Relaxed structures from a DFT study of a vacancy of N next to interstitial H in BN (P63/mmc); at the measured lattice

They can include metastable forms, forms that only their symmetry keeps from distorting, and reference structures, such as a clean host or a free molecule. Many lattices were held, and may come from another functional. Learned potentials proposed many of the starting structures, and made any amorphous part.

A supercell with the defect (84 B, 1 H and 83 N atoms), relaxed in r2SCAN:
168
Lattice="-8.764 6.5056 -6.661 -8.764 6.5056 6.661 8.764 6.5056 -6.661" pbc="T T T"
N 0 11.566 -11.658
B -1.252 12.289 -11.651
N -1.252 13.735 -11.646
B -3.785 9.376 -8.353
B -1.276 9.398 -8.367
B 1.232 9.422 -8.357
N -2.531 10.109 -8.365
N -0.022 10.132 -8.368
B -2.521 11.554 -8.354
B -0.011 11.576 -8.354
N -1.268 12.286 -8.351
B -6.296 9.356 -8.321
B 3.732 9.412 -8.322
N -5.04 10.087 -8.336
N 2.49 10.15 -8.341
B -5.028 11.533 -8.331
N -6.279 12.246 -8.314
N -3.776 12.266 -8.34
B -6.266 13.693 -8.316
B -3.769 13.712 -8.329
B -1.263 13.731 -8.338
N -5.02 14.428 -8.314
N -2.519 14.445 -8.331
B -5.023 15.875 -8.306
N -6.274 16.594 -8.291
N -1.247 9.394 -5.243
N -2.503 7.229 -5.083
N 0.001 7.228 -5.085
B -3.755 7.952 -5.066
B -1.25 7.952 -5.147
B 1.252 7.951 -5.068
N -3.753 9.397 -5.088
N 1.252 9.396 -5.086
B -2.5 10.117 -5.148
B 0 10.118 -5.146
N -2.503 11.563 -5.085
N 0 11.564 -5.081
B -1.252 12.287 -5.062
N -6.26 5.06 -4.995
N -3.755 5.06 -5.003
N -1.252 5.06 -5.017
N 1.251 5.06 -4.999
N 3.755 5.06 -4.982
N 6.259 5.061 -4.984
B -7.512 5.783 -4.995
B -5.007 5.784 -5.004
B -2.504 5.784 -5.032
B -0.001 5.783 -5.031
B 2.503 5.783 -4.998
B 5.007 5.783 -4.982
N -7.511 7.229 -4.992
N -5.007 7.229 -5.017
N 2.504 7.228 -5.019
N 5.008 7.229 -4.985
B -8.764 7.952 -4.988
B -6.259 7.952 -5.004
B 3.755 7.952 -5.002
B 6.26 7.952 -4.984
N -8.764 9.397 -4.987
N -6.258 9.397 -5.003
N 3.755 9.397 -5.005
B -10.016 10.121 -4.988
B -7.511 10.12 -4.993
B -5.006 10.12 -5.033
B 2.503 10.12 -5.035
N -10.016 11.566 -4.993
N -7.512 11.566 -4.994
N -5.007 11.565 -5.016
B -8.764 12.289 -4.997
B -6.259 12.289 -5
B -3.754 12.286 -5.031
N -8.764 13.734 -5.006
N -6.26 13.734 -4.996
N -3.755 13.732 -5
N -1.252 13.732 -5.011
B -10.017 14.458 -5.007
B -7.512 14.457 -5.002
B -5.007 14.456 -4.993
B -2.504 14.456 -4.999
N -10.017 15.903 -5.008
N -7.512 15.903 -5.004
N -5.008 15.902 -4.989
B -8.765 16.626 -5.006
B -6.261 16.626 -4.996
H -1.891 9.719 -2.953
B -1.144 9.295 -2.149
N -1.226 7.912 -1.775
N 0.006 10.066 -1.773
B -6.257 5.099 -1.668
N -7.519 5.802 -1.676
B -7.513 7.245 -1.66
B 0.007 7.183 -1.666
B -2.497 7.262 -1.665
N 1.255 7.908 -1.667
N -8.774 7.956 -1.669
B -11.288 9.385 -1.669
B -8.786 9.4 -1.669
B 1.252 9.353 -1.666
N -12.542 10.102 -1.661
N -10.041 10.117 -1.675
N -7.539 10.132 -1.66
B -12.556 11.548 -1.671
B -0.061 11.496 -1.669
B -10.052 11.563 -1.685
B -7.56 11.577 -1.668
N -13.813 12.262 -1.665
N -11.305 12.279 -1.686
N -8.806 12.297 -1.689
N -6.321 12.315 -1.653
B -13.812 13.706 -1.672
B -11.302 13.725 -1.697
B -8.798 13.744 -1.699
B -6.303 13.759 -1.669
N -15.072 14.416 -1.657
N -12.558 14.437 -1.69
N -10.05 14.457 -1.709
N -7.548 14.48 -1.694
N -5.045 14.469 -1.656
B -0.048 2.835 -1.639
B -2.536 2.87 -1.634
N -3.776 3.622 -1.643
N -1.285 3.588 -1.638
N 1.212 3.562 -1.647
B -1.275 5.043 -1.636
B 1.231 5.01 -1.639
B -3.765 5.079 -1.635
N -0.012 5.742 -1.624
N -4.997 5.839 -1.643
N -2.516 5.8 -1.633
B -4.974 7.308 -1.613
N -6.257 7.98 -1.63
N -3.705 8.084 -1.572
B -6.281 9.418 -1.626
N -5.042 10.161 -1.575
B -15.066 11.533 -1.649
B -5.089 11.598 -1.595
N -1.368 12.146 -1.575
N -3.826 12.28 -1.57
B -1.33 13.637 -1.606
B -3.803 13.727 -1.619
N -2.547 14.423 -1.617
B -3.722 9.59 -1.487
B -2.676 11.416 -1.486
N -6.261 5.059 1.64
B -7.513 5.781 1.63
N -2.504 2.892 1.674
B -3.757 3.615 1.667
N -3.757 5.06 1.666
B -5.009 5.783 1.661
B -2.505 5.784 1.665
N -7.513 7.227 1.662
N -5.009 7.229 1.67
N -2.505 7.229 1.661
B -8.765 7.951 1.663
B -6.262 7.951 1.674
B -3.757 7.951 1.669
N -11.268 9.396 1.672
N -8.765 9.396 1.673
N -6.261 9.397 1.682
N -3.757 9.397 1.678
B -12.52 10.12 1.669
B -10.017 10.12 1.665
B -7.513 10.12 1.675
B -5.009 10.12 1.683
B -2.504 10.12 1.666
N -7.571 5.735 5.019
B -7.566 7.179 5.022
N -8.832 7.879 5.029
